Crystal, Symmetry, Theory, Electronic density of states at the Fermi level N(E_F) [per eV per atom]
orthorhombic Bi2 In2 La5, #64, r2SCAN+rVV10, 0.70
tetragonal Co1 Ti4 Zn1, #123, r²SCAN, 0.54
orthorhombic Ag3 La2 Sn6, #63, r²SCAN, 0.39
orthorhombic Cu5 Ni6 Si1, #65, r²SCAN, 0.29
tetragonal Ga1 Rh4 V1 Zn2, #123, r²SCAN, 0.31
cubic Ba6 O1 S1 Sn2, #225, r2SCAN+rVV10, 0.020
Rb3Y2ThS6, C2/m, r2SCAN+rVV10, 0.36
orthorhombic B6 Nb1 Ta2 Ti2, #65, r²SCAN, 0.18
monoclinic C4 Sc2 Ta1 W1, #10, r²SCAN, 0.24
YRh2PdGa4, R-3m, r²SCAN, 0.43
monoclinic Co1 Ir1 La1, #12, r²SCAN, 0.47
orthorhombic Ir1 Y1 Zn1, #62, r²SCAN, 0.47
W5As4, I4/m, r²SCAN, 0.34
hexagonal Pt1 Ta2 V3, #194, r²SCAN, 0.80
Zr4In2N, I41/amd, r²SCAN, 0.42
rhombohedral As4 P3 S1 Y8, #166, r²SCAN, 0.14
orthorhombic Al6 Mn6 Ti1, #44, r²SCAN, 0.34
orthorhombic Nb2 Ni3 Rh3, #47, r²SCAN, 0.50
hexagonal Ca1 Pd3 Pt2, #191, r²SCAN, 0.78
hexagonal As1 Ba2 Cu2 Sb1, #187, r2SCAN+rVV10, 0.11
Y2FeSn4, Amm2, r²SCAN, 0.43
cubic In1 La4 Ru1, #216, r²SCAN, 0.71
Zr2V3Fe, R-3m, r²SCAN, 0.80
monoclinic Ag1 Ca8 Sn2, #12, r²SCAN, 0.49
Pd2Au, Immm, r²SCAN, 1.10
hexagonal Co1 Ga2 Hf3 Zr3, #189, r²SCAN, 1.04
orthorhombic As1 Te5, #65, r2SCAN+rVV10, 0.49
tetragonal As3 Rh4 Sc1 Sr2, #115, r²SCAN, 0.39
tetragonal La5 Sr1 Te8, #82, r2SCAN+rVV10, 0.60
Nb2Ru4Zn3, P-3m1, r²SCAN, 0.31
cubic Co1 Sc1 Zn1 Zr1, #216, r²SCAN, 0.59
tetragonal Al1 Nb1 Pd5, #123, r²SCAN, 0.25